How well do first-principles methods describe fcc Xe?

Density: calculated: r²SCAN+D3(BJ) 3.557 g/cm³ | expt.: 3.78 g/cm³ (solid, solid, cryogenic); 3.77 g/cm³ (solid, solidified gas)
Lattice constant a: calculated: r²SCAN+D3(BJ) 6.256 Å | expt.: 6.25 Å (fcc)
Band gap: calculated: HSE06+D3 7.38 eV; r²SCAN+rVV10 6.83 eV; rSCAN 6.83 eV; DFT-LDA 5.77 eV; r²SCAN+D3(BJ) 6.94 eV; sX-LDA 6.76 eV; mTASK 11.24 eV; HSE12 7.76 eV; rVV10 5.73 eV; MGGAC 8.15 eV; PBEsol+D3+SOC 5.56 eV | expt.: 9.28 eV (solid, exciton absorption spectrum)